Tersoff (force field) gives zinc-blende SiGe in F-43m (+1% uniaxial strain along [001]) a strain energy Es of 0.721 meV/atom and a σ_uniaxial (tensile > 0) of 1.092 GPa.
PET-OMat-S (machine-learned potential) gives B2Ce3N3Ni2 in I4/mmm, no. 139 (+1% (001) biaxial strain, out-of-plane dimension fixed) a strain energy Es of 2.846 meV/atom and an average in-plane normal stress (+ tensile, − compressive) of 3.448 GPa.
EAM (force field) gives Ta2Mo5 in R-3m (+1% biaxial strain in the (10-10) plane) a strain energy Es of 3.936 meV/atom and an average in-plane normal stress (+ tensile, − compressive) of 3.855 GPa.
PET-MAD-S 1.6 (machine-learned potential) gives Mg3YTe4 in Cmmm (+3% biaxial strain in the (001) plane, other dimensions held) a strain energy Es of 16.88 meV/atom and an average in-plane normal stress (+ tensile, − compressive) of 3.040 GPa.
DFT-PBEsol gives ordered Mg0.5Zn0.5S in P-4m2, no. 115 (under biaxial strain of +0.75% in the (001) plane) a strain energy Es of 0.529 meV/atom and an average in-plane normal stress (+ tensile, − compressive) of 0.505 GPa.
MEAM (force field) predicts that FeMn in Cmmm, no. 65 (under biaxial strain of -1.2% in the (010) plane) has a strain energy Es of 1.498 meV/atom and an average in-plane normal stress (+ tensile, − compressive) of -1.713 GPa.
DFT-PBEsol gives Sc3IrO6 in R-3 (-1% biaxial strain in the (0001) plane) a strain energy Es of 1.530 meV/atom and an average in-plane normal stress (+ tensile, − compressive) of -2.015 GPa.
CHGNet 0.3.0 (machine-learned potential) gives Cl2H4MnO2 in C2/m, no. 12 (+1.5% uniaxial deformation along [001]) (remark: not the ground state; doubtful: it relaxed to a cell whose proportions differ from the given one's by over 8%) a strain energy Es of 0.133 meV/atom and a σ_uniaxial (tensile > 0) of 0.180 GPa.
PET-OMat-S (machine-learned potential) gives ordered KInS1.5Te0.5 in C2, no. 5 (+2% (010) biaxial strain, out-of-plane dimension fixed) a strain energy Es of 3.990 meV/atom and an average in-plane normal stress (+ tensile, − compressive) of 0.901 GPa.
EAM (force field) predicts that CoTa in Pm-3m, no. 221 (-3% (001) biaxial strain, out-of-plane dimension fixed) (remark: not the ground state) has a strain energy Es of 25.95 meV/atom and an average in-plane normal stress (+ tensile, − compressive) of -10.30 GPa.
PET-MAD-S 1.6 (machine-learned potential) gives ordered Ga0.5Al0.5N in Cm, no. 8 (-2.4% (001) biaxial strain, out-of-plane dimension fixed) a strain energy Es of 19.00 meV/atom and an average in-plane normal stress (+ tensile, − compressive) of -12.26 GPa.
PET-OMat-S (machine-learned potential) gives AgAuIn2Pd2 in P3m1, no. 156 (+3% (0001) biaxial strain, out-of-plane dimension fixed) a strain energy Es of 23.23 meV/atom and an average in-plane normal stress (+ tensile, − compressive) of 6.311 GPa.
PET-MAD-S 1.6 (machine-learned potential) gives Mo (ε = +2.4% along [001], all other strain components zero) a strain energy Es of 8.374 meV/atom and a σ_uniaxial (tensile > 0) of 7.089 GPa.
CHGNet 0.3.0 (machine-learned potential) predicts that Al2CuO4 spinel (+1% uniaxial deformation along [001]) has a strain energy Es of 0.282 meV/atom and a σ_uniaxial (tensile > 0) of 0.894 GPa.
DFT-PBEsol predicts that ordered Sc2Si0.5Ge0.5O5 in I-4m2, no. 119 (strained +4.5% in shear between [110] and [001]) has a strain energy Es of 6.720 meV/atom and a shear stress τ of 3.753 GPa.
SevenNet-0 (machine-learned potential) gives Ag2CaSiS4 in Pmn21 (+3% biaxial strain in the (001) plane) a strain energy Es of 6.912 meV/atom and an average in-plane normal stress (+ tensile, − compressive) of 1.546 GPa.
DFT-PBEsol predicts that ordered Cd0.2Zn0.8O in I4/mmm, no. 139 (under biaxial strain of +2% in the (001) plane) has a strain energy Es of 4.850 meV/atom and an average in-plane normal stress (+ tensile, − compressive) of 3.656 GPa.
SevenNet-l3i5 (machine-learned potential) gives FeNi4Pd4 in C2/m, no. 12 (under biaxial strain of -2% in the (100) plane) a strain energy Es of 10.04 meV/atom and an average in-plane normal stress (+ tensile, − compressive) of -6.103 GPa.
GAM gives Mn4NiTa5 in P4/mmm, no. 123 (under biaxial strain of +3% in the (001) plane) a strain energy Es of 30.37 meV/atom and an average in-plane normal stress (+ tensile, − compressive) of 11.32 GPa.
OFR2 predicts that ordered Al0.5Ga0.5 in R-3m, no. 166 (under biaxial strain of -0.5% in the (0001) plane) (remark: doubtful: the k-mesh, or the interpolation on it, may be too coarse) has a strain energy Es of 0.663 meV/atom and an average in-plane normal stress (+ tensile, − compressive) of -0.748 GPa.
MACE-MPA-0+D3(BJ) (machine-learned potential) gives GdVO4 in I41/amd (-0.8% uniaxial strain along [001]) a strain energy Es of 0.700 meV/atom and a σ_uniaxial (tensile > 0) of -2.005 GPa.
PET-OMAD-S (machine-learned potential) predicts that Al2CuTi2 in R3m, no. 160 (+2% uniaxial deformation along [0001]) has a strain energy Es of 2.980 meV/atom and a σ_uniaxial (tensile > 0) of 2.975 GPa.
DFT-r2SCAN predicts that CCo2 in Pnnm, no. 58 (-2.25% uniaxial deformation along [100]) has a strain energy Es of 3.233 meV/atom and a σ_uniaxial (tensile > 0) of -5.073 GPa.
DFT-r2SCAN gives Ag4Tl4S6TeSe in P1 (+1.2% uniaxial strain along [001]) a strain energy Es of 0.444 meV/atom and a σ_uniaxial (tensile > 0) of 0.449 GPa.